First-principles data

SrAu₄In (F-43m) by r²SCAN -> mean Bader basin volume (Sr) 17.4 Å³, mean Bader basin volume (Au) 21.8 Å³, mean Bader basin volume (In) 23.2 Å³
Nb₂MoMn (Fm-3m) by r²SCAN -> mean Bader basin volume (Nb) 15.0 Å³, mean Bader basin volume (Mo) 18.2 Å³, mean Bader basin volume (Mn) 14.6 Å³
V6PdSn (Pm-3) by r²SCAN -> mean Bader basin volume (V) 12.5 Å³, mean Bader basin volume (Pd) 20.8 Å³, mean Bader basin volume (Sn) 22.3 Å³
InAlTe₃ (P2₁/c) by r2SCAN+rVV10 -> mean Bader basin volume (In) 22.4 Å³, mean Bader basin volume (Al) 8.6 Å³, mean Bader basin volume (Te) 46.1 Å³
C₁₈H₁₆FN (P-1) by r2SCAN+rVV10 -> mean Bader basin volume (C) 10.0 Å³, mean Bader basin volume (H) 6.5 Å³, mean Bader basin volume (N) 12.2 Å³, mean Bader basin volume (F) 15.6 Å³
Sn₆GeF₁₆ (C2/c) by r2SCAN+rVV10 -> mean Bader basin volume (Sn) 22.0 Å³, mean Bader basin volume (Ge) 5.4 Å³, mean Bader basin volume (F) 14.1 Å³
thorium monoantimonide (Pm-3m) by r2SCAN+rVV10 -> mean Bader basin volume (Th) 25.4 Å³, mean Bader basin volume (Sb) 32.0 Å³
K₂Pu₂O₇ (P2₁/m) by r2SCAN+U -> mean Bader basin volume (K) 18.9 Å³, mean Bader basin volume (Pu) 14.3 Å³, mean Bader basin volume (O) 15.6 Å³
Ca2AuGe3 (Fddd) by r²SCAN -> mean Bader basin volume (Ca) 14.6 Å³, mean Bader basin volume (Au) 30.2 Å³, mean Bader basin volume (Ge) 25.5 Å³
CsCmMo₂O₈ (Pccm) by r²SCAN -> mean Bader basin volume (Cs) 37.1 Å³, mean Bader basin volume (Cm) 16.4 Å³, mean Bader basin volume (Mo) 10.2 Å³, mean Bader basin volume (O) 15.9 Å³
Ti₆AgSn (P-6m2) by r²SCAN -> mean Bader basin volume (Ti) 14.7 Å³, mean Bader basin volume (Ag) 25.1 Å³, mean Bader basin volume (Sn) 28.2 Å³
TiRh₅As (P4/mmm) by r²SCAN -> mean Bader basin volume (Ti) 8.9 Å³, mean Bader basin volume (Rh) 16.0 Å³, mean Bader basin volume (As) 13.5 Å³
Ba₃AlSn₂ (Pnma) by r²SCAN -> mean Bader basin volume (Ba) 33.9 Å³, mean Bader basin volume (Al) 27.7 Å³, mean Bader basin volume (Sn) 53.8 Å³
Li₃Tl₃CdBr₈ (R-3m) by r2SCAN+rVV10 -> mean Bader basin volume (Li) 4.0 Å³, mean Bader basin volume (Tl) 31.4 Å³, mean Bader basin volume (Cd) 17.1 Å³, mean Bader basin volume (Br) 36.7 Å³
HfZrTiPd4As4 (Pm) by r²SCAN -> mean Bader basin volume (Hf) 13.6 Å³, mean Bader basin volume (Zr) 13.9 Å³, mean Bader basin volume (Ti) 11.0 Å³, mean Bader basin volume (Pd) 18.2 Å³, mean Bader basin volume (As) 20.9 Å³
Mg₂GaSi (P2₁/m) by r²SCAN -> mean Bader basin volume (Mg) 6.8 Å³, mean Bader basin volume (Ga) 30.0 Å³, mean Bader basin volume (Si) 33.1 Å³
Pt3Zn2Ga (Cmmm) by r²SCAN -> mean Bader basin volume (Pt) 18.3 Å³, mean Bader basin volume (Zn) 10.3 Å³, mean Bader basin volume (Ga) 10.4 Å³
Ba₂Pd₃AuSb₄ (P-4m2) by r2SCAN+rVV10 -> mean Bader basin volume (Ba) 25.8 Å³, mean Bader basin volume (Pd) 22.1 Å³, mean Bader basin volume (Au) 24.6 Å³, mean Bader basin volume (Sb) 25.8 Å³
CaNiRhO₄ (C2/c) by r2SCAN+U -> mean Bader basin volume (Ca) 11.5 Å³, mean Bader basin volume (Ni) 9.3 Å³, mean Bader basin volume (Rh) 11.4 Å³, mean Bader basin volume (O) 12.0 Å³
Sc₂NbZn (P4/mmm) by r²SCAN -> mean Bader basin volume (Sc) 12.4 Å³, mean Bader basin volume (Nb) 29.3 Å³, mean Bader basin volume (Zn) 23.9 Å³
ReRh₂Pt₂ (I4/mmm) by r²SCAN -> mean Bader basin volume (Re) 13.7 Å³, mean Bader basin volume (Rh) 13.7 Å³, mean Bader basin volume (Pt) 15.7 Å³
Cs₂U₃HfO₁₂ (R-3m) by r²SCAN -> mean Bader basin volume (Cs) 41.0 Å³, mean Bader basin volume (U) 14.2 Å³, mean Bader basin volume (Hf) 10.0 Å³, mean Bader basin volume (O) 16.7 Å³
CsCdRuBr₆ (C2) by r2SCAN+rVV10 -> mean Bader basin volume (Cs) 39.6 Å³, mean Bader basin volume (Cd) 17.1 Å³, mean Bader basin volume (Ru) 14.8 Å³, mean Bader basin volume (Br) 36.4 Å³
Li8N2Se (I41md) by r²SCAN -> mean Bader basin volume (Li) 3.4 Å³, mean Bader basin volume (N) 25.0 Å³, mean Bader basin volume (Se) 44.8 Å³